{"formula": "[Fe(C6H5N3)2(H2O)4]3+ (solvent: water)", "case": "octahedral, sextet, ligand bound by 2 ring N, protonated at ring N ×2; ligand, in any protonation state: benzotriazole", "xc": "ωB97M-V/SMD//B3LYP-D4 with no outer waters", "Wiberg bond order from Fe to the ligand's ring N": 0.30, "lowest Wiberg bond order from Fe to water": 0.23, "highest Wiberg bond order from Fe to water": 0.25}